Computed values

GGA-PBEsol gives SrInF5 [P-1] a lowest optical phonon at the zone centre (negative if imaginary) of -132.4 cm⁻¹, a mean electronic relative permittivity of 2.334 and a long-wavelength refractive index (mean over directions) of 1.528. GGA-PBEsol gives Al2Pt [I4/mcm, #140] (on the lattice of Al2Cu) a resistivity times mean free path, ρλ (along c) of 10.73 10⁻¹⁶ Ω m². r²SCAN gives ordered CdS0.8Se0.2 [I-4, #82] a computed smallest direct gap of 1.428 eV. r²SCAN predicts that ordered IrPTe0.25Se0.75 [R3, #146] has a lowest optical phonon at the zone centre (negative if imaginary) of 122.9 cm⁻¹. MACE-MPA-0 (machine-learned potential) gives Ir3Ga2Al [P4/mmm, #123] an energy of formation of -0.58 eV/atom. DFT-LDA predicts that MgCdInBi [Pmmm, #47] has a volume of 24.1 Å³/atom. GGA-PBEsol gives HgCu4 [I4/m, #87] (+1% uniaxial strain along [110]) (remark: without LO-TO splitting) a top optical phonon of 201 cm-1. GGA-PBEsol gives LaHfAu2Ga2 [P-6m2] a phonon-limited resistivity at 300 K of 44.1 μΩ cm. HSE predicts that NbMoSi [P-62m, #189] (remark: without LO-TO splitting) has a top optical phonon of 465 cm-1. PET-OMat-S (machine-learned potential) predicts that HfTiMoPt [P4mm, #99] has a bulk modulus of 173 GPa. HISS gives MgScPdSn [F-43m, #216] a computed band gap of 0.00 eV. DFT-LDA gives ordered InSe0.75S0.25 [R3m, #160] a lowest optical phonon at the zone centre (negative if imaginary) of 19.91 cm⁻¹.